DFT results

Calculations on Pnma TiSi(110) on I-43d Bi4Si3O12(110) with r²SCAN+rVV10 with HSE06 band edges (remark: this method failed a lab check: a barrier's change between two metals on one substrate) yield an electron barrier of 1.47 eV and a hole barrier of 3.36 eV.
With r²SCAN+rVV10 with HSE06 band edges, we obtain for AlB2-type YSi₂(10-10) on a Li₂AgSb(110) substrate (remark: this method failed a lab check: a barrier's change between two metals on one substrate) an electron barrier of 0.812 eV and a hole barrier of -0.147 eV.
Calculations on Al(100) on a CuBS₂(110) substrate with r²SCAN+rVV10 with HSE06 band edges (remark: this method failed a lab check: a barrier's change between two metals on one substrate) yield an electron barrier of 1.32 eV and a hole barrier of 1.41 eV.
With r²SCAN+rVV10 with HSE06 band edges, we obtain for TaSi₂(0001) on a BaMgF₄(010) substrate, fit 2 (remark: this method failed a lab check: a barrier's change between two metals on one substrate) an electron barrier of 2.17 eV and a hole barrier of 7.29 eV.
With r²SCAN with HSE06 band edges, we obtain for a Ti₃SiC₂ contact on InGaAs₂(110) (remark: this method failed a lab check: a barrier's change between two contacts on one III–V crystal; this method failed a lab check: a barrier's change between two nitrides or other such compounds on Si or Ge) an electron barrier of -0.240 eV and a hole barrier of 0.759 eV.
Calculations on Pd2Si on BAs(001) with r²SCAN with HSE06 band edges (remark: this method failed a lab check: a barrier's change between two contacts on one III–V crystal; this method failed a lab check: a barrier's change between two nitrides or other such compounds on Si or Ge) yield an electron barrier of 1.54 eV and a hole barrier of 0.221 eV.
With r²SCAN+rVV10 with HSE06 band edges, we obtain for Ta₃AlC₂(0001) on an InGaAs₂(100) [zincblende (110)] substrate (remark: this method failed a lab check: a barrier's change between two metals on one substrate) an electron barrier of -0.236 eV and a hole barrier of 0.795 eV.
Calculations on Rh(100) on a Sr₃Ti₂O₇(001) substrate with r²SCAN+rVV10 with HSE06 band edges (remark: this method failed a lab check: a barrier's change between two metals on one substrate) yield an electron barrier of 0.661 eV and a hole barrier of 2.79 eV.
Calculations on YSi(111) on an AgInO₂(01-12) substrate with r²SCAN+rVV10 with HSE06 band edges (remark: this method failed a lab check: a barrier's change between two metals on one substrate) yield an electron barrier of -0.372 eV and a hole barrier of 1.99 eV.
Calculations on TiC(100) on a cubic PbTiO₃(100) substrate with r²SCAN+rVV10 with HSE06 band edges (remark: this method failed a lab check: a barrier's change between two metals on one substrate) yield an electron barrier of 0.626 eV and a hole barrier of 2.08 eV.
With r²SCAN+rVV10 with HSE06 band edges, we obtain for Tl(0001) on AlF₃(11−20) an electron barrier of 0.751 eV.
Calculations on ML GaS supported on ZrTe₂ with r²SCAN+rVV10 with HSE06 band edges (remark: this method failed a lab check: a barrier's change between two contacts, against spectra) yield an electron barrier of 1.40 eV and a hole barrier of 1.87 eV.
Calculations on R-3m PtCoO2(0001) on P213 RuSi(100) with r²SCAN+rVV10 with HSE06 band edges (remark: this method failed a lab check: a barrier's change between two metals on one substrate) yield an electron barrier of 0.421 eV and a hole barrier of 0.275 eV.
Calculations on Zr(10-10) on a MgCN₂(01-12) substrate with r²SCAN+rVV10 with HSE06 band edges (remark: this method failed a lab check: a barrier's change between two metals on one substrate) yield an electron barrier of 1.98 eV and a hole barrier of 3.05 eV.
With r²SCAN+rVV10 with HSE06 band edges, we obtain for TiN(100) on a Te₂SO₇(010) substrate (remark: this method failed a lab check: a barrier's change between two metals on one substrate) an electron barrier of 2.40 eV and a hole barrier of 2.43 eV.
Calculations on Au(111) on β-gallia-type Al₂O₃(100) with r²SCAN+rVV10 with HSE06 band edges yield an electron barrier of 3.64 eV. When Au on Al2O3 (amorphous) is measured, the Schottky barrier for electrons is 4.1 eV (ALD film on (100) Si, not crystallized, internal photoemission).
With r²SCAN+rVV10 with HSE06 band edges, we obtain for TiAl₃(101) on a LaOS(110) substrate (remark: this method failed a lab check: a barrier's change between two metals on one substrate) an electron barrier of 1.21 eV and a hole barrier of 1.30 eV.
With r²SCAN+rVV10 with HSE06 band edges, we obtain for δ-NbN(100) on a SrCN₂(01-12) substrate (remark: this method failed a lab check: a barrier's change between two metals on one substrate) an electron barrier of 1.22 eV and a hole barrier of 3.18 eV.
Calculations on Bi(0001) on CdF₂(111) with r²SCAN+rVV10 with HSE06 band edges yield an electron barrier of 0.283 eV.
With r²SCAN+rVV10 with HSE06 band edges, we obtain for TaNi₂(112) on a CaTe(100) substrate (remark: this method failed a lab check: a barrier's change between two metals on one substrate) an electron barrier of 0.636 eV and a hole barrier of 1.39 eV.
Calculations on Cu(111) on a MgB₉N(0001) substrate with r²SCAN+rVV10 with HSE06 band edges (remark: this method failed a lab check: a barrier's change between two metals on one substrate) yield an electron barrier of 1.43 eV and a hole barrier of 0.928 eV.
With r²SCAN+rVV10 with HSE06 band edges, we obtain for LaS(100) on a Cu₂WS₄(001) substrate (remark: this method failed a lab check: a barrier's change between two metals on one substrate) an electron barrier of 0.374 eV and a hole barrier of 1.93 eV.
With r²SCAN+rVV10 with HSE06 band edges, we obtain for Zn(0001) on a Na₂Se(111) substrate, fit 2 (remark: this method failed a lab check: a barrier's change between two metals on one substrate) an electron barrier of 0.802 eV and a hole barrier of 2.15 eV.
With r²SCAN+rVV10 with HSE06 band edges, we obtain for P4/nmm ZrSiS(001) on R-3m CaCN2(01-12) (remark: this method failed a lab check: a barrier's change between two metals on one substrate) an electron barrier of 3.08 eV and a hole barrier of 1.77 eV.
Calculations on Ag₂F(10-10) on a ZnSe(100) substrate, fit 2 with r²SCAN+rVV10 with HSE06 band edges (remark: this method failed a lab check: a barrier's change between two metals on one substrate) yield an electron barrier of 1.12 eV and a hole barrier of 1.22 eV.
Calculations on CuTe(001) on a Te₂O₅(100) substrate with r²SCAN+rVV10 with HSE06 band edges (remark: this method failed a lab check: a barrier's change between two metals on one substrate) yield an electron barrier of 1.76 eV and a hole barrier of 1.57 eV.
With r²SCAN+rVV10 with HSE06 band edges, we obtain for Sb(0001) on anatase-type TiO₂(001) an electron barrier of 0.197 eV.
With r²SCAN+rVV10 with HSE06 band edges, we obtain for Cd(0001) on a HfSe₂(0001) substrate (remark: this method failed a lab check: a barrier's change between two metals on one substrate) an electron barrier of 0.193 eV and a hole barrier of 0.806 eV.
Calculations on PtSn(10-11) on a CoO(100) substrate with r²SCAN+rVV10 with HSE06 band edges (remark: this method failed a lab check: a barrier's change between two metals on one substrate) yield an electron barrier of 2.07 eV and a hole barrier of 1.54 eV.
Calculations on YSi on InGaP2(001) with r²SCAN with HSE06 band edges (remark: this method failed a lab check: a barrier's change between two contacts on one III–V crystal; this method failed a lab check: a barrier's change between two nitrides or other such compounds on Si or Ge) yield an electron barrier of 0.570 eV and a hole barrier of 1.16 eV.
Calculations on Ru₄Si₃(001) on a GaGeTe(0001) substrate with r²SCAN+rVV10 with HSE06 band edges (remark: this method failed a lab check: a barrier's change between two metals on one substrate) yield an electron barrier of 0.355 eV and a hole barrier of 0.449 eV.
Calculations on Ta₂N(0001) on a RuAs₂(010) substrate with r²SCAN+rVV10 with HSE06 band edges (remark: this method failed a lab check: a barrier's change between two metals on one substrate) yield an electron barrier of -0.0545 eV and a hole barrier of 1.05 eV.